First-principles data

DFT (r2SCAN) run on Hf2ON2 in C2/m finished: cohesive energy with spin-orbit coupling = 7.28 eV/atom
DFT (r2SCAN) run on Rb3ScTa2O8 in P-3m1 finished: cohesive energy with spin-orbit coupling = 6.01 eV/atom
r2SCAN+rVV10 run on W2NCl9 in P2_1/c finished: cohesive energy with spin-orbit coupling = 3.75 eV/atom
DFT (r2SCAN) run on Rb3OsH7 in Fmm2 finished: cohesive energy with spin-orbit coupling = 2.72 eV/atom
r2SCAN+rVV10 run on Cu2Pt(NH3)2(CN)6 in P-3m1 finished: cohesive energy with spin-orbit coupling = 4.80 eV/atom
r2SCAN+rVV10 run on C30H22Cl2N2O4Pt in P-1 finished: cohesive energy with spin-orbit coupling = 5.25 eV/atom
DFT (r2SCAN) run on Rb2PtF8 in C2/m finished: cohesive energy with spin-orbit coupling = 3.20 eV/atom
r2SCAN+rVV10 run on KNa2IrCl6 in R3 finished: cohesive energy with spin-orbit coupling = 3.35 eV/atom
DFT (r2SCAN) run on Ni2RuIrAl4 in R-3m finished: cohesive energy with spin-orbit coupling = 5.26 eV/atom
DFT (r2SCAN) run on CaZrIrO6 in P-31c finished: cohesive energy with spin-orbit coupling = 5.74 eV/atom
r2SCAN+rVV10 run on KNa2HfCl8 in P2/m finished: cohesive energy with spin-orbit coupling = 3.63 eV/atom
DFT (r2SCAN) run on Na2LuWO4(PO4) in Ibca finished: cohesive energy with spin-orbit coupling = 5.82 eV/atom
DFT (r2SCAN) run on NbIrZn2 in F-43m finished: cohesive energy with spin-orbit coupling = 4.28 eV/atom
DFT (r2SCAN) run on Ti5Ir3 in P63/mcm finished: cohesive energy with spin-orbit coupling = 6.07 eV/atom
DFT (r2SCAN) run on IrP3O9 in Cc finished: cohesive energy with spin-orbit coupling = 5.18 eV/atom
DFT (r2SCAN) run on zinc platinocyanide in P4_2/mcm finished: cohesive energy with spin-orbit coupling = 5.53 eV/atom
DFT (r2SCAN) run on Ti3Ta3B4 in Amm2 finished: cohesive energy with spin-orbit coupling = 6.83 eV/atom
r2SCAN+rVV10 run on Rb3Ta2BS11 in Cc finished: cohesive energy with spin-orbit coupling = 4.46 eV/atom
DFT (r2SCAN) run on Ta6CrMn5 in Cmmm finished: cohesive energy with spin-orbit coupling = 5.50 eV/atom
r2SCAN+rVV10 run on C6H14Cl6N2Pt in R-3m finished: cohesive energy with spin-orbit coupling = 3.89 eV/atom
DFT (r2SCAN) run on potassium hexafluoroplatinate(V) in R-3 finished: cohesive energy with spin-orbit coupling = 3.39 eV/atom
DFT (r2SCAN) run on lanthanum orthotantalate in P2_1/c finished: cohesive energy with spin-orbit coupling = 7.20 eV/atom
r2SCAN+rVV10 run on Rb2OsCl6 in I4/mmm finished: cohesive energy with spin-orbit coupling = 3.47 eV/atom
DFT (r2SCAN) run on K3NaOs2O8 in P-3m1 finished: cohesive energy with spin-orbit coupling = 4.50 eV/atom